DFT results

Compound	Space group	Theory	Remark	Formation energy [eV per atom]	measured
CdPbF₆	R3̄, rhombohedral	DFT-PBEsol	doubtful: two programs disagree under PBEsol	-2.00	-
niobium diantimonide (NbSb₂)	Immm, orthorhombic	DFT-r2SCAN	-	0.36	-
LaAu₄Ag₂	I4/mmm, tetragonal	r²SCAN+SOC	-	-0.48	-
BeZn₂Te₃	Imm2, orthorhombic	optB88-vdW	-	-0.44	-
SrPbSe₂	P4/mmm, tetragonal	RPA@r²SCAN	-	-1.51	-
Li3MoSe3F3	R3	DFT-PBEsol	-	-1.59	-
zinc(II) selenide (ZnSe)	P6₃/mmc, hexagonal	DFT-HSE06	doubtful: it includes the strain energy of another functional's geometry	-0.53	ZnSe (zincblende, F-43m): formation enthalpy = -163.2 kJ/mol (300 K)
KNbS₂	P6̄m2, hexagonal	MACE-MPA-0+D3(BJ) (machine-learned potential)	-	-1.36	-
Pb₂SSe	C2/m, monoclinic	r²SCAN+rVV10+SOC	-	-0.59	-
W₂IrRu	I4/mmm, tetragonal	DFT-HSE06	-	-0.15	-
CdIn₄Bi₄S	R3m, rhombohedral	DFT (LDA)	doubtful: it includes the strain energy of another functional's geometry	-0.02	-
Hf₄Nb₄NiPd₃	I4mm, tetragonal	WC	doubtful: it includes the strain energy of another functional's geometry	-0.38	-
BaAgAuF6	C2	vdW-DF3-opt1	-	-2.05	-
BaNi₂Ti₂O₇	I4/mmm, tetragonal	MS0	not the ground state; doubtful: it includes the strain energy of another functional's geometry	-2.62	-
WMnCrAl	F-43m	RPA@PBEsol	doubtful: it includes the strain energy of another functional's geometry	-0.08	-
La₄Zn₄AsP₃	Imm2, orthorhombic	DFT (LDA)	doubtful: it includes the strain energy of another functional's geometry	-0.91	-
ZrTiN₂	P6̄m2, hexagonal	OFR2	-	-1.85	-
InGaB₂As₃Sb	Cm, monoclinic	DFT-PBEsol	-	0.13	-
C2Si3	C2/m	optPBE-vdW	doubtful: it includes the strain energy of another functional's geometry	0.32	-
KSeO₂H	P2₁/m, monoclinic	DFT (LDA)	doubtful: it includes the strain energy of another functional's geometry	-1.11	-
Sc₆N₃S₂O	C2/m, monoclinic	DFT-HSE06	-	-2.16	-
Lu₂AuCuGe₂	P3m1, trigonal	DFT-HSE06	doubtful: it includes the strain energy of another functional's geometry	-0.77	-
TiIrPtFe	Pmmm, orthorhombic	RPA@PBEsol	doubtful: it includes the strain energy of another functional's geometry	-0.66	-
Rh₂CuAl	Fm3̄m, cubic	RPA@PBEsol	doubtful: it includes the strain energy of another functional's geometry	-0.53	-
Hf₂RhGa	P4/mmm, tetragonal	DFT-HSE06	doubtful: it includes the strain energy of another functional's geometry	-0.64	-
Ba2AgCu2	R-3m	SOGGA	-	0.01	-
La₄Pt₃O₈	I4/mmm, tetragonal	DFT-HSE06	-	-2.23	-
RbRhTe2	P-3m1	LAK	doubtful: it includes the strain energy of another functional's geometry	-0.71	-
AIS (AgInS₂)	P3m1, trigonal	DFT-r2SCAN	-	-0.48	-
Ag₂PbCdCl₆	R3, rhombohedral	MACE-MPA-0 (machine-learned potential)	-	-0.96	-
rubidium tetrafluoroaurate (RbAuF₄)	Immm, orthorhombic	r²SCAN+D3(BJ)-ATM	-	-1.96	-
Zr5Zn	P4/mmm	DFT-HSE06	-	-0.05	-